DFT results

When atomic O adsorbed as a layer on the Al- and Ru-terminated (110) face of RuAl (θ_O = 5.3 atoms/nm²) is calculated with RPBE on rescaled rev-vdW-DF2 geometries (remark: the same calculation in rev-vdW-DF2 missed its lab check on pure metals), the ⟨E_ads⟩ per O, reference H2O(g) − H2(g), negative if exothermic is -0.40 eV.